Within r2SCAN-L, vanadium(III) fluoride (#221) is found to have an electronic density of states near the Fermi level (within about 0.4 eV) of 0.620 states/eV per atom, a spin polarisation of the electronic states near the Fermi level of 100 % and a maximum spin magnetic moment on a single atom of 1.869 μ_B.

The neutral point defect Vac_In (site 5 of 7) in In7N6As (#1) (28-atom supercell, elemental reference states) was studied in HSE06 (remark: doubtful: it includes the strain energy of another functional's geometry), where its E_f equals 3.4 eV.